formula & system & theory & remark & result \\
\hline
fully passivated Si(100)-2×1 with one NH$_2$ on each dimer atom along one side of the row and one H on each along the other & band of the symmetric N-H stretch of NH2 bonded to Si (2 modes per cell) at the reacting site after the step N-H* + HfCl4 → N-HfCl3* + HCl, in-plane cell area of 1.2 nm² & PBEsol & the product may have lower forms & harmonic vibrational frequency (intensity-weighted average) 3411 cm⁻¹ \\
amorphous SiO$_2$ with 4.1 OH/nm² & band of the Si-H stretch of SiH bonded to two Cl and O (one mode per cell) at the reacting site before the step O-SiHCl2* + H2O → O-SiHCl(OH)* + HCl (earlier: SiHCl3 binds at O-H and loses Cl as HCl), in-plane cell area of 1.5 nm² & PBEsol & such values missed their lab check in r2SCAN+rVV10; one small patch, and a learned potential made the glass & wave number (harmonic) 2247 cm⁻¹ \\
β-Si$_3$N$_4$(0001) with 6.0 NH$_2$/nm² and 6.0 NH/nm² & band of the rock of NH2 bonded to Si (2 modes per cell) at the reacting site before the step N-H* + SiMe3Cl → N-SiMe2Cl* + CH4, in-plane cell area of 1.5 nm² & r2SCAN+rVV10 & such values missed their lab check in r2SCAN+rVV10; less sure, as it couples to atoms that were held & harmonic vibrational frequency (intensity-weighted average) 873 cm⁻¹; harmonic frequency ω of the deuterated analog (D for H) 679 cm⁻¹ \\